{"formula": "tetragonal Fe1 O4 S1", "sg": "I41/amd, tetragonal", "xc": "DFT (r2SCAN)", "density [g/cm³]": 3.91, "cohesive energy [eV/atom]": 4.55, "measured": "Fe1 O4 S1 (orthorhombic): density 3.65 g/cm³ (298 K)"}
{"formula": "cubic As9 Sc7", "sg": "Fm-3m, cubic", "xc": "a learned potential, on a structure that the potential relaxed and DFT didn't", "volume by a learned potential, on a structure that it relaxed and DFT didn't [Å³ per atom]": 20.26, "formation energy by a learned potential, on a structure that it relaxed and DFT didn't [eV per atom]": -1.247, "energy above rivals by a learned potential, on a structure that it relaxed and DFT didn't [meV per atom]": 89}
{"formula": "tetragonal Ca1 N2 Si1", "sg": "I-42d, tetragonal", "xc": "GW (G₀W₀@r2SCAN)", "computed band gap [eV]": 6.15, "measured": "Ca1 N2 Si1 (orthorhombic, Pbca): optical gap 4.16 eV (approximate value, diffuse reflection spectrum)"}
{"formula": "cubic Fe1 Sb1 V1", "sg": "F-43m, cubic", "case": "without spin polarization", "xc": "r2SCAN+rVV10", "volume [Å³/atom]": 15.7}
{"formula": "LaGdBi", "sg": "I4/mmm", "xc": "DFT (r2SCAN)", "volume [Å³/atom]": 33.3}
{"formula": "tetragonal Bi1 Eu1 O5 Th1", "sg": "P4/nmm, tetragonal", "xc": "the free ion's multiplets", "free f ion's effective moment at 300 K [μB]": 3.1}
{"formula": "hexagonal K3 Ta1 Te5", "sg": "P-62m, hexagonal", "xc": "r2SCAN+rVV10", "volume [Å³/atom]": 33.1}
{"formula": "rhombohedral Be2 S1 Y2", "sg": "R-3m, rhombohedral", "xc": "DFT (r2SCAN)", "formation energy [eV/atom]": -0.95}
{"formula": "trigonal Fe1 H1 O5 Sc2", "sg": "P3m1, trigonal", "xc": "r2SCAN+rVV10", "formation energy [eV/atom]": -2.79}
{"formula": "rhombohedral Cl2 Cs1 I1", "sg": "R-3m, rhombohedral", "xc": "Slack's formula on r2SCAN+rVV10's elastic constants", "lattice thermal conductivity at 300 K by Slack's formula [W/(m K)]": 1.4}
{"formula": "Rb2MnCl5", "sg": "P4/mmm", "xc": "PBE+U, of the electrons alone, at long wavelengths", "refractive index": 1.712, "birefringence": 0.109}
{"formula": "LiAlSi2N4", "sg": "Pc", "xc": "hybrid DFT (HSE06)", "computed least direct gap [eV]": 6.30}
{"formula": "half-Heusler TaCoSb", "xc": "DFT-PBE", "formation energy [eV/atom]": -0.11}
{"formula": "triclinic Co5 Na2 O10", "sg": "P-1, triclinic", "xc": "r2SCAN+U", "largest atomic moment [μB]": 1.05, "magnetisation [T]": 0.00, "lead of parallel spins over the best other order [meV per magnetic atom]": -17}
{"formula": "2H-SrNiO3", "xc": "r2SCAN+rVV10", "density [g/cm³]": 5.52, "energy above competing phases [meV/atom]": 15, "cohesive energy [eV/atom]": 5.08}
{"formula": "tetragonal Ir2 Mn1 Sb1", "sg": "I4/mmm, tetragonal", "xc": "DFT (r2SCAN)", "net magnetic moment [μB/atom]": 1.08}